Simulation summary

Task: estimate the DFT-r2SCAN result for Na23Ag(CN2)12 (space group Cm).
Answer: hole self-trapping energy 0.90 eV and depth of the self-trapped hole's level 1.94 eV

Q: What does DFT-r2SCAN give for BeZnMg<sub>2</sub>Se<sub>4</sub> (space group I-4)?
A: The net moment is 0.00 μB per atom.

Task: estimate the DFT-HSE06 result for IrLaO<sub>3</sub> (space group Pnma).
Answer: net moment 0.00 μB per atom

Q: What does DFT-HSE06 give for molybdenum trioxide (space group P2<sub>1</sub>2<sub>1</sub>2<sub>1</sub>)?
A: The calculated band gap is 3.16 eV.
When MoO3 (Pnma) is measured, the band gap is 2.9 eV (crystalline).

Task: estimate the DFT-r2SCAN result for the (22-1) surface of MgNiGe2O6 (space group C2/c).
Answer: surface energy 1.17 J/m²

Task: estimate the r2SCAN+rVV10 result for YLaS<sub>2</sub>F<sub>2</sub> (space group P6<sub>3</sub>mc).
Answer: energy of formation -3.35 eV per atom

Q: What does DFT-r2SCAN give for Mg5Pt6Pb (space group P4/nmm)?
A: The energy of formation is -0.78 eV per atom.

Q: What does DFT-r2SCAN give for a (021)-oriented TcMo<sub>3</sub>V<sub>4</sub> surface (space group Pmmm)?
A: The surface energy is 2.88 J/m².